DFT results

Task: estimate the band alignment in G0W0 (on r2SCAN's bands) result for the (100) surface of DyAlO3 (Pnma) (remark: about 0.4 eV more on a face of like energy; 4f levels left out).
Answer: CBO vs rutile TiO2 (G0W0, most stable facet) 4.66 eV